Task: estimate the HSE06 result for AlN (wurtzite), Sc content 33.3% of all cation sites, Sc in alternate (0001) layers only (no external stress, supercell composition Al₃₂Sc₁₆N₄₈).
Answer: longitudinal sound velocity v33^D 9.06 km s⁻¹

Q: What does scalar-relativistic r2SCAN give for the Sn–La pair (neutral atoms, isolated) (spin-polarized (unrestricted), lowest state found)?
A: The N↑ − N↓ at 1 Å separation is 1, the N↑ − N↓ at 1.1 Å separation is 1, the N↑ − N↓ at 1.2 Å separation is 1, the N↑ − N↓ at 1.3 Å separation is 1, the N↑ − N↓ at 1.4 Å separation is 1 and the N↑ − N↓ at 1.5 Å separation is 1.

Task: estimate the r2SCAN ΔSCF on r2SCAN+rVV10 geometries result for a C atom (bonded to H, O and 2 C) of intact adsorbed AlMe2(OiPr) on bare C54-TiSi2(001) (coverage 0.64 per nm²) (remark: its lab check passed, but had no case like this; the thin slab distorts; the surface is metastable, as it has a lower form; a bond of the surface opens).
Answer: C 1s core-level binding energy (CLBE, Fermi-level reference, aligned to one measured peak) 286.96 eV

Q: What does harmonic transition-state theory on rev-vdW-DF2 give for Rh(CH₂CHCH₂)₃* → Rh(CH₂CHCH₂)₂(CH₂CHCH)* + H* on Rh(111) precovered with 3.2 CH₂CHCH₂/nm² (in-plane cell area 1.57 nm²) (remark: this method missed its lab check on clean surfaces' barriers; may be too fast, as any rise to the separated fragments isn't counted)?
A: The log₁₀ of the forward rate constant kf (s⁻¹) at 200 °C is 4.6, the log₁₀ of the forward rate constant kf (s⁻¹) at 300 °C is 6.0, the log₁₀ of the forward rate constant kf (s⁻¹) at 400 °C is 7.1 and the log10(reaction probability per collision from the gas) at 300 °C, site blocking by the layer ignored is -7.9.

Q: What does PBEsol ΔSCF on r2SCAN+rVV10 geometries give for a Si atom (in C3H9Si; bonded to 3 C, and to O of the surface) of the adsorbed product of the step O-H* + SiMe3(NMe2) → O-SiMe3* + HNMe2 on hydroxylated monoclinic HfO₂ (001) facet with 7.6 μ-OH groups per nm² (coverage = 0.95/nm2) (remark: not checked against measurements; the product may have lower forms)?
A: The Si 2p3/2 binding energy minus that of Si coordinated by one N and 3 C in gas-phase N-(trimethylsilyl)dimethylamine is -0.34 eV.

Q: What does r2SCAN give for a Si dangling bond (backed by two O and one Ge) with added H near the interface of SiO2 on Ge(001) (1.1 Å into the amorphous SiO2 from interface 2) (remark: one site in one model; shallow levels aren't counted; a lower structure may be missing)?
A: The most stable charge state over the full Ge bandgap is 0.00 e.

Q: What does transition-state theory with Eckart tunneling on r2SCAN-D4//ωB97X-D3(BJ) give for the gas-phase abstraction Al(CH3CH(CH3)O)(CH3)2 + OH → Al(CH3CH(CH2)O)(CH3)2 + H2O (remark: in ωB97M-V at 300 °C it's limited by collisions, so only an upper bound; overstated, as the saddle lies below the reactants; the pair may be trapped as a complex)?
A: The log₁₀[k∞(100 °C)/(cm³ molec⁻¹ s⁻¹)] is -9.2, the log₁₀[k∞(200 °C)/(cm³ molec⁻¹ s⁻¹)] is -9.2, the log₁₀[k∞(300 °C)/(cm³ molec⁻¹ s⁻¹)] is -9.1 and the log₁₀[k∞(400 °C)/(cm³ molec⁻¹ s⁻¹)] is -9.1.

Q: What does rev-vdW-DF2//r2SCAN+rVV10 give for the etch step (*O)SiF3 + PF3(g) → *OPF2 + SiF4(g) (PF3 breaking the last Si-O back bond; once the site has reacted with 2 HF) on (101)-oriented α-cristobalite SiO₂ with 4.9 single surface silanol groups per square nanometer (simulation cell of 1.63 nm²) (remark: not checked against measurements)?
A: The energy of reaction for infinitely separated reactants and products is 0.04 eV.

Q: What does HSE06 on r2SCAN geometries give for an In atom (bonded to 5 O at 2.10 to 2.28 Å) in amorphous In-Ga oxide (In:Ga = 3:1) (defect-free, quenched sample 2) (remark: such values missed their lab check, which had only other elements; a learned potential made the glass)?
A: The ¹¹⁵In quadrupolar coupling constant C_Q is 280 MHz.

Q: What does PBEsol give for tetragonal (P42/nmc) Hf₀.₅Zr₀.₅O₂:La with La at a cation-site fraction of 6.25% and compensating V_O at an O-site fraction of 1.56% (on a (111) polar-phase template at +1% epitaxial strain, in its own energetically favored orientation, one Hf₁₅Zr₁₅La₂O₆₃ quasirandom configuration) (remark: the same calculation in r2SCAN+rVV10 missed its lab check; the tetragonal cell is distorted, and is tetragonal only on average)?
A: The mean static relative permittivity at constant strain is 36.2, the static εzz at fixed strain, z along the film normal and the fourfold axis at about 55° to z is 29.8, the minimum principal static dielectric constant (clamped, constant strain) is 22.4, the median principal value of the static relative permittivity tensor, constant strain is 35.6 and the highest principal static relative permittivity at constant strain is 50.7.

Task: estimate the LAK on r2SCAN geometries result for an O atom (bonded to 2 In and 2 Zn at 2.03 to 2.17 Å) in amorphous In-Zn oxide (In:Zn = 2:1) (defect-free, quenched sample 2) (remark: such values missed their lab check; a learned potential made the glass).
Answer: oxygen-17 quadrupolar coupling C_Q -3.24 MHz

Q: What does scalar-relativistic Hartree-Fock give for the Cs–Hg pair (neutral atoms, isolated) (lowest-energy electronic solution found, vs. two non-interacting atoms) (remark: not checked against measurements)?
A: The pair potential V(r) at r = 2.6 Å is 2.550 eV, the pair potential V(r) at r = 2.8 Å is 1.601 eV, the pair potential V(r) at r = 3 Å is 1.007 eV, the pair potential V(r) at r = 3.25 Å is 0.566 eV, the pair potential V(r) at r = 3.5 Å is 0.322 eV and the pair potential V(r) at r = 3.75 Å is 0.188 eV.

Q: What does r2SCAN with semicore states give for an O atom (bonded to 3 Ga at 1.86 to 1.97 Å) in a-InGaO (In:Ga = 1:1) (melt-quench model no. 2, without defects) (remark: such values missed their lab check; a learned potential made the glass)?
A: The oxygen-17 quadrupolar coupling C_Q is 4.95 MHz.

Q: What does r2SCAN give for a H interstitial in Al₃Sc (Pm3̄m) (remark: not checked against measurements)?
A: The formation energy relative to the most stable H site in the extreme Al-rich limit, where a native defect has zero formation energy is 0.08 eV, the formation energy relative to the most stable H site in the extreme Sc-rich limit, where a native defect has zero formation energy is 0.00 eV and the E_f − E_f,min for H sites at mid-range chemical potentials is 0.00 eV.

Q: What does r2SCAN give for an O atom (bonded to 1 In and 3 Zn; 2.94 Å from the defect) at an O vacancy (charge 0; the missing O was bonded to 1 In and 3 Zn; nearest metals Zn at 1.8 Å, Zn at 1.8 Å, Zn at 1.8 Å, In at 2.2 Å and Zn at 3.1 Å) in a-InZnO (In:Zn = 1:3) (remark: not checked against measurements; a learned potential made the glass; includes a lasting rearrangement of the glass; with the core hole its sign may differ)?
A: The O 1s BE shift (initial state only) vs. mean O BE of the defect-free film is 0.19 eV and the ΔEB(O 1s, initial state) with respect to the same site in the defect-free cell is -0.03 eV.

Task: estimate the scalar-relativistic PBE0 result for the Cs–Pb pair (neutral atoms, isolated) (lowest-energy electronic solution found, vs. two non-interacting atoms) (remark: not checked against measurements; lacks spin-orbit coupling, which matters here).
Answer: pair potential V(r) at r = 1.2 Å 171.3 eV, pair potential V(r) at r = 1.3 Å 116.9 eV, pair potential V(r) at r = 1.4 Å 81.12 eV, pair potential V(r) at r = 1.5 Å 56.97 eV, pair potential V(r) at r = 1.6 Å 40.28 eV and pair potential V(r) at r = 1.8 Å 20.26 eV

Q: What does a collision-limit estimate on CCSD(T)//PBE0-D3(BJ) with Lindemann falloff give for the gas-phase reaction CH3C(CH2)OH → CH2C(CH2)OH + H (remark: not checked against measurements)?
A: The log10 of the upper limit to the rate constant in s⁻¹ at 300 °C in 100 Pa of N₂ is -17.6.

Task: estimate the r2SCAN+rVV10 result for O vacancy close to the Si(001)/SiO₂ interface (0.0 Å into the Si from interface 1, total charge 0, reaction: Si-Si + H2O → Si-OH + H-Si) (remark: one path at one site in one model; may include a change elsewhere in the stack; an end point may not be fully relaxed; not checked against measurements).
Answer: initial-state energy on the reaction path, measured from the bare neutral site and isolated H₂O -0.30 eV, ETS relative to neutral site + H₂O(g) 1.85 eV and EFS − E(site⁰) − E(H₂O, gas) -0.44 eV

Q: What does DD-RSH-CAM give for a B interstitial in C-type Dy₂O₃ (remark: a lower state may be missing; this method missed its lab check on levels)?
A: The full width at half maximum of the emission band at 300 K for hole capture at charge +2 is 0.61 eV.

Task: estimate the transition-state theory on rev-vdW-DF2//r2SCAN+rVV10 (no better than guessing on published processes) result for the initial uptake of Hf(NO3)4 with no inhibitor on bare C54-TiSi₂(001) surface relative to amorphous SiO₂ (OH density 4.1 nm⁻²) (precursor partial pressure 10 Pa) (remark: this method missed its lab check on sticking probabilities; first steps on ideal surfaces, not a film's selectivity; one patch of a glass that a learned potential made; the slab has a lower form; this approach missed its lab check on selectivity; uptake on TiSi2(001) may be too high).
Answer: log₁₀(r(TiSi₂(001))/r(SiO₂)), T = 150 °C 4.7, log₁₀(r(TiSi₂(001))/r(SiO₂)), T = 250 °C 5.0 and log₁₀(r(TiSi₂(001))/r(SiO₂)), T = 350 °C 5.2

Q: What does r2SCAN give for Na2Li5Sn4 (R-3m) (r2SCAN structure)?
A: The a-axis ρ₀λ figure of merit in the constant-mean-free-path approximation is 24.9 ×10⁻¹⁶ Ω m², the ρλ along the c axis at constant λ is 504 ×10⁻¹⁶ Ω m² and the ρ0λ from the directionally averaged conductivity in the constant-mean-free-path approximation is 36.5 ×10⁻¹⁶ Ω m².

Task: estimate the r2SCAN result for an H atom (neighbours Zn at 1.69 Å (which has 3 O), In at 1.80 Å (4 O); nearest O at 2.59 and 2.70 Å) at an O vacancy holding two H (charge 0; as two H on metals; the missing O was bonded to 3 In and 1 Zn; nearest metals In at 2.1 Å, Zn at 2.3 Å, In at 2.5 Å, In at 2.6 Å and Zn at 3.4 Å) in amorphous In-Ga-Zn oxide (In:Ga:Zn = 1:1:2) (remark: such values missed their lab check, which had only other elements; a learned potential made the glass; includes a lasting rearrangement of the glass).
Answer: ²H quadrupole coupling constant C_Q 0.061 MHz and EFG tensor asymmetry 0.48

Task: estimate the RPBE//rev-vdW-DF2 result for an adlayer of EtCp on Si-terminated IrSi(011) (axes b < a < c) (in-plane cell area 1.57 nm²) (remark: not checked against measurements).
Answer: mean reaction energy per adsorbate for forming the adlayer from CH₄(g) and H₂(g), at 0.6 nm⁻² 7.88 eV, mean reaction energy per adsorbate for forming the adlayer from CH₄(g) and H₂(g), at 1.3 nm⁻² 7.90 eV, mean reaction energy per adsorbate for forming the adlayer from CH₄(g) and H₂(g), at 1.9 nm⁻² 7.91 eV, mean reaction energy per adsorbate for forming the adlayer from CH₄(g) and H₂(g), at 2.5 nm⁻² 7.94 eV, mean reaction energy per adsorbate for forming the adlayer from CH₄(g) and H₂(g), at 3.2 nm⁻² 8.10 eV and mean reaction energy per adsorbate for forming the adlayer from CH₄(g) and H₂(g), at 3.8 nm⁻² 8.33 eV

Task: estimate the binary-encounter-Bethe (BEB) theory on Hartree-Fock orbitals with an ωB97M-V threshold result for gaseous GeMe3(NEtMe) (name: (ethylmethylamino)trimethylgermane) (remark: not checked against measurements).
Answer: 8 eV total electron ionisation (EI) cross-section 0.0665 Å², 10 eV total electron ionisation (EI) cross-section 0.487 Å², 12 eV total electron ionisation (EI) cross-section 1.03 Å², 15 eV total electron ionisation (EI) cross-section 2.73 Å², 20 eV total electron ionisation (EI) cross-section 7.80 Å² and 30 eV total electron ionisation (EI) cross-section 15.2 Å²